First-principles data

Calculations on La5Zn14 (Cmmm) with DFT (PBE) yield an elastic shear modulus of 18.4 GPa and a tensile modulus of 50 GPa.
Calculations on TiBAsO₆ (Fdd2) with HSE06 hybrid DFT yield a mean atomic volume of 15 Å3/atom.
Calculations on LuNi₂Al₃ (P6/mmm) with DFT (PBE) yield a heat of formation of -0.6 eV/atom.
Calculations on SnP₂Se₆ (R3) with HSE06 with spin-orbit coupling yield an Eg,dir − Eg (HSE06+SOC) of 0.15 eV and a SOC-induced band gap narrowing (HSE06) of 0.02 eV.
With r2SCAN+rVV10, we obtain for K₂RuBr₆ (I4/mmm) a computed min. direct gap of 0.44 eV.
Calculations on RbCoMn₃O₈ (R3m) with r2SCAN+rVV10 yield an elastic shear modulus of 33 GPa and a tensile modulus of 84 GPa.
Calculations on Si3B18As8S (P321) with r2SCAN+rVV10 yield a heat of formation of -0.1 eV/atom.
Calculations on Mn₅SbTe₈ (P3m1) with r2SCAN+rVV10 yield a mean atomic volume of 27 Å3/atom.
Calculations on La₄Al₅Si₃H₄ (P1) with r2SCAN meta-GGA yield a mean atomic volume of 18 Å3/atom.
Calculations on LiAlSiO₄ (C222₁) with r2SCAN meta-GGA yield a density of 2.60 g/cm^3, an energy relative to the most stable decomposition products of 47 meV atom⁻¹ and a cohesive energy per atom of 6.02 eV/atom. Measurements on LiAlSiO4 (low eucryptite, trigonal) find a density of 2.67 g/cm³ (293 K).
With r2SCAN meta-GGA, we obtain for NiP2 (Pnnm) an elastic shear modulus of 102.4 GPa and a tensile modulus of 251 GPa.
Calculations on Li2PdO3 (C2/m) with r2SCAN meta-GGA yield an electronic dielectric permittivity εel (r2SCAN meta-GGA) of 6.04.